1. orthorhombic V2NbLaSe5 (Cmcm): r²SCAN+rVV10 volumetric mass density 6.13 g/cc, energy relative to competing phases 189 meV atom⁻¹, cohesive energy E_c 5.07 eV atom⁻¹
2. Tc2Ag2Zn (P-3m1), no spin: DFT-r2SCAN volumetric mass density 10.35 g/cc, cohesive energy E_c 3.94 eV atom⁻¹, N(E_F) 0.452 per eV per atom
3. antifluorite ReK2Cl6: r²SCAN+rVV10 volumetric mass density 3.45 g/cc, energy relative to competing phases -102 meV atom⁻¹, cohesive energy E_c 3.60 eV atom⁻¹; vs measured: density 3.34 g/cm³ (298 K)
4. cubic ReN (Pm-3m): DFT-r2SCAN volumetric mass density 15.14 g/cc, energy relative to competing phases 26 meV atom⁻¹, cohesive energy E_c 6.21 eV atom⁻¹, N(E_F) 0.51 per eV per atom
5. monoclinic WMn2F7 (C2): r²SCAN+U volumetric mass density 5.23 g/cc, energy relative to competing phases 53 meV atom⁻¹
6. TaFe2As3 (P21/m): r²SCAN+rVV10 volumetric mass density 9.32 g/cc, energy relative to competing phases 86 meV atom⁻¹, cohesive energy E_c 4.81 eV atom⁻¹, N(E_F) 0.43 per eV per atom
7. monoclinic Hf2Cu2O5 (C2/m): DFT-r2SCAN volumetric mass density 7.58 g/cc, energy relative to competing phases 124 meV atom⁻¹, cohesive energy E_c 6.44 eV atom⁻¹
8. rhombohedral AlSbO4 (R32): DFT-r2SCAN volumetric mass density 2.91 g/cc, energy relative to competing phases 348 meV atom⁻¹, cohesive energy E_c 4.88 eV atom⁻¹